Calculated properties

Compound; Case; Theory; Remark; Energy relative to AcBbA BcCaB stacking at -2 V/nm [meV per unit cell]; Energy relative to AcBbA BcCaB stacking at -1 V/nm [meV per unit cell]; Energy relative to AcBbA BcCaB stacking at -0.4 V/nm [meV per unit cell]; Energy relative to AcBbA BcCaB stacking at 0 V/nm [meV per unit cell]; Energy relative to AcBbA BcCaB stacking at 0.4 V/nm [meV per unit cell]; Energy relative to AcBbA BcCaB stacking at 1 V/nm [meV per unit cell]
bilayer of α-In2Se3 (fourfold side down) on α-In2Se3 (fourfold side up) midway between AcBbA BcCaB and AcBbA CaAbC stacking; notation starts at the bottom, capitals mark anions, subject to a perpendicular field D/ε0, positive when directed upward, structure kept fixed; rev-vdW-DF2; not checked against measurements; 20.51; 20.49; 20.46; 20.43; 20.39; 20.32